Calculations on AlH3 in R-3c (-1% uniaxial strain along [0001]) with PET-OMAD-S (machine-learned potential) (remark: without LO-TO splitting) yield a highest Γ-point phonon frequency of 1951 1/cm.
Calculations on NiPtCuAl in F-43m with DFT (PBE) yield an electronic density of states near the Fermi level (within about 0.2 eV) of 0.502 states/eV per atom and an average Fermi velocity of 6.383 10⁵ m/s.
Calculations on GaVO₄ in Cmmm with HSEsol yield a theoretical smallest direct gap of 1.693 eV.
Calculations on chalcopyrite MgGeAs₂ with DFT (PBEsol) yield a m_e* of 0.07 m0.
With r2SCAN meta-GGA, we obtain for Y3AlN4 in Cm a mean Y-site bond distance (CN = 4) of 2.290 Å.
Calculations on ordered W₀.₅Mo₀.₅Te₂ in P6̄m2 with DFT (PBE) (remark: doubtful: it includes the strain energy of another functional's geometry) yield an enthalpy of formation of -0.2 eV/atom.
With r2SCAN meta-GGA, we obtain for PdNiGe2 in Pmc21 (-2.25% uniaxial strain along [010]) an electronic density of states near the Fermi level (within about 0.2 eV) of 0.231 states/eV per atom.
With DFT (PBE), we obtain for Sc₂AlN₃ in I4/mmm ((110) biaxial strain, ε = -2.4%) a strain along the (110) plane normal of 1.612 %.
With r2SCAN meta-GGA, we obtain for WMo7N8 in Cm (+3% biaxial strain in the (010) plane) an a of 10.35 Å, a b-axis length of 5.635 Å, a unit-cell parameter c of 5.803 Å, a theoretical density of 9.499 g/cm3, an average distance from each atom to its closest neighbor of 2.180 Å and a shortest Mo–neighbor distance in the first coordination shell of 2.149 Å.
Calculations on MgGeFe₄O₈ in F4̄3m (AFM, alternating (001) planes) with DFT (PBEsol) yield an electronic density of states near the Fermi level (within about 0.4 eV) of 0.661 states/eV per atom, a maximum site-projected spin moment of 3.393 μB and a relative energy vs. the run started from ferromagnetic order of 8.05 meV per Fe atom.
Calculations on HfTiZr2O8 in I-42m with DFT (PBEsol) yield an a of 5.010 Å, a unit-cell parameter c of 10.35 Å, a theoretical density of 6.860 g/cm3 and an average distance from each atom to its closest neighbor of 1.976 Å.
With SCAN, we obtain for Cu₂AuAl in F4̄3m an electronic density of states near the Fermi level (within about 0.2 eV) of 0.249 states/eV per atom and an average Fermi velocity of 12.71 10⁵ m/s.
Calculations on Cs₆OCl₄ in R3̄c (+1% [0001] uniaxial strain) with r2SCAN meta-GGA yield a strain energy per atom of 0.268 meV atom⁻¹ and an applied uniaxial stress (σ > 0 for tension) of 0.222 GPa.
With LAK, we obtain for MnFePtPd₅ in Pmmm (cell parameters taken from MnFePtNi₅) an electronic density of states near the Fermi level (within about 0.2 eV) of 0.456 states/eV per atom, a spin polarization P close to the Fermi level of -27.37 % and a maximum site-projected spin moment of 3.842 μB.
Calculations on HfW₂O₆ in C2 with DFT (PBEsol) yield a theoretical density of 8.619 g/cm3, an average distance from each atom to its closest neighbor of 1.913 Å, an a of 10.64 Å, a b-axis length of 3.955 Å, a unit-cell parameter c of 6.055 Å and an angle between the a and c axes of the conventional cell of 103.9 °.
Calculations on Ge2ZrHfO6 in P4/mmm with DFT-LDA (remark: doubtful) yield a m_e* of 0.27 m0.
Calculations on VSi₄C₅ in R3m with DFT (PBE) yield a total magnetic moment per atom of 0.1 μ_B/atom.
With DFT (PBE), we obtain for ordered Zr₀.₅Ti₀.₅N in P4/mmm a mean atomic volume of 11 Å³/atom.
Calculations on anti-K2NiF4-type Ca₄As₂O (+2% uniaxial deformation along [001], cell otherwise fixed) with DFT (PBE) yield a hole effective mass m_h* harmonically averaged over directions of 0.316 m0.
Calculations on InAuSb₂ in P3m1 with r2SCAN meta-GGA yield a mean atomic volume of 32 Å³/atom.
Calculations on Sc3Ta2 in P3m1 with DFT (PBEsol) yield an electronic density of states near the Fermi level (within about 0.2 eV) of 1.281 states/eV per atom.
Calculations on Sn2Ge2C in Cm with RPBE (remark: doubtful: it includes the strain energy of another functional's geometry) yield an enthalpy of formation of 0.5 eV/atom.
With DFT (PBEsol), we obtain for Th2FeS5 in C2/c (no spin) an a of 16.65 Å, a b-axis length of 5.513 Å, a unit-cell parameter c of 7.010 Å, a theoretical density of 7.076 g/cm3 and an average distance from each atom to its closest neighbor of 2.494 Å.
With DFT (PBEsol), we obtain for NaMgGa₂Ge₂ in P3m1 an electronic density of states near the Fermi level (within about 0.2 eV) of 0.272 states/eV per atom.